Simulation summary

According to SOGGA, YHfIr2 [#123] has a volume of 18 Å³/atom.

According to PET-OMAD-S (machine-learned potential), MoPd [#51] ((100) biaxial strain, ε = +3%) has a volume of 15 Å³/atom.